| Crystal | Case | Method | Remark | Mean absolute ¹⁷O NQCC (C_Q) of 26 oxygen sites [MHz] | Lowest absolute value of C_Q(¹⁷O) across 26 sites [MHz] | Largest absolute ¹⁷O NQCC (C_Q) of 26 oxygen sites [MHz] | ¹⁷O C_Q magnitude std. dev. (1σ, 26 sites) [MHz] | 4-site mean of the magnitude of C_Q = eQV_zz/h for O-17 bound to 2 In and 1 Zn [MHz] | 3-site mean of the magnitude of C_Q = eQV_zz/h for O-17 bound to 1 In and 1 Ga [MHz] |
|---|---|---|---|---|---|---|---|---|---|
| amorphous InGaZnO4 (cooled at 3 K/ps) | hydroxyl's O at interstitial H (charge +1) | DFT (r2SCAN) | such values missed their lab check; a learned potential made the glass; some sites include a lasting rearrangement of the glass | 5.36 | 2.76 | 7.16 | 1.02 | 5.63 | 5.32 |